Calculated properties

Compound & System & Functional & Remark & Ground-state spin multiplicity \\
\hline
gaseous [VPh4]2 & - & ωB97M-V//PBE0-D3(BJ) & a ground state's spin is unsure & 3 \\
gaseous NbO⁻ & anion of: niobium monoxide & ωB97M-V//ωB97X-D3(BJ) & - & 3 \\
gaseous Cu(hfac)2(PH3) & hfac: hexafluoroacetylacetonato & ωB97M-V//PBE0-D3(BJ) & - & 2 \\
gaseous FeI2(CO)4⁺ & rearranged, cation of: tetracarbonyldiiodoiron & ωB97M-V//ωB97X-D3(BJ) & - & 2 \\
gaseous TaCl2(OEt)⁻ & anion of: dichloro(ethoxo)tantalum & ωB97M-V//ωB97X-D3(BJ) & - & 2 \\
gaseous NiHBr⁺ & rearranged, cation of: bromohydridonickel & ωB97M-V//ωB97X-D3(BJ) & - & 2 \\
gaseous TaCl2(OMe)⁻ & anion of: dichloro(methoxo)tantalum & ωB97M-V//ωB97X-D3(BJ) & - & 2 \\
gaseous MnBr & - & ωB97M-V//PBE0-D3(BJ) & - & 7 \\
gaseous Ru(allyl)(CO)2⁻ & anion of: (allyl)dicarbonylruthenium & ωB97M-V//ωB97X-D3(BJ) & - & 1 \\
gaseous SbHBr⁻ & anion of: bromohydridoantimony & ωB97M-V//ωB97X-D3(BJ) & - & 1 \\
gaseous Ti(NEtMe)⁻ & anion of: (ethylmethylamido)titanium & ωB97M-V//ωB97X-D3(BJ) & - & 3 \\
gaseous W(CO)3(N2) & name: tricarbonyl(dinitrogen)tungsten & ωB97M-V//ωB97X-D3(BJ) & - & 1 \\
gaseous RuCl2(NH2)⁻ & anion of: amidodichlororuthenium & ωB97M-V//ωB97X-D3(BJ) & - & 3 \\
gaseous MoSF⁺ & cation of: fluorosulfidomolybdenum & ωB97M-V//ωB97X-D3(BJ) & - & 3 \\
gaseous PbOF⁺ & cation of: fluorooxolead & ωB97M-V//ωB97X-D3(BJ) & a ground state's spin is unsure & 1 \\
gaseous Ru(cod)⁻ & anion of: (1,5-cyclooctadiene)ruthenium & ωB97M-V//ωB97X-D3(BJ) & more diffuse functions might bind the anion more & 2 \\
gaseous PdCl2 & name: palladium dichloride & ωB97M-V//ωB97X-D3(BJ) & - & 3 \\
gaseous PBr & - & ωB97M-V//PBE0-D3(BJ) & - & 3 \\
gaseous PdF4⁺ & in loosely held pieces, cation of: palladium tetrafluoride & ωB97M-V//ωB97X-D3(BJ) & a ground state's spin is unsure & 2 \\
gaseous Ir(CO) & name: carbonyliridium & ωB97M-V//ωB97X-D3(BJ) & - & 2 \\
gaseous PtMe⁻ & anion of: methylplatinum & ωB97M-V//ωB97X-D3(BJ) & - & 1 \\
gaseous RuI(CO)⁻ & anion of: carbonyliodoruthenium & ωB97M-V//ωB97X-D3(BJ) & - & 3 \\
gaseous ZrMe3⁻ & anion of: trimethylzirconium & ωB97M-V//ωB97X-D3(BJ) & - & 1 \\
gaseous Co(tmeda)(HCOO)Cl & tmeda: tetramethylethylenediamine & ωB97M-V//ωB97X-D3(BJ) & - & 4 \\
gaseous SiCl3(CH2CHCH3) & - & ωB97M-V//ωB97X-D3(BJ) & - & 2 \\
gaseous Re(OH)3⁻ & anion of: trihydroxorhenium & ωB97M-V//ωB97X-D3(BJ) & - & 4 \\
gaseous IrOI2⁺ & cation of: diiodooxoiridium & ωB97M-V//ωB97X-D3(BJ) & a ground state's spin is unsure & 1 \\
gaseous CHF2O⁺ & rearranged, cation of: difluoromethoxy radical & ωB97M-V//ωB97X-D3(BJ) & - & 1 \\
gaseous SiCpMe2⁻ & anion of: (cyclopentadienyl)dimethylsilicon & ωB97M-V//ωB97X-D3(BJ) & - & 1 \\
gaseous NiPr⁻ & anion of: isopropylnitrene & ωB97M-V//ωB97X-D3(BJ) & - & 2 \\
gaseous MoBr(CO)2⁺ & cation of: bromodicarbonylmolybdenum & ωB97M-V//ωB97X-D3(BJ) & a ground state's spin is unsure & 3 \\
gaseous IrHCl2 & name: dichlorohydridoiridium & ωB97M-V//ωB97X-D3(BJ) & - & 3 \\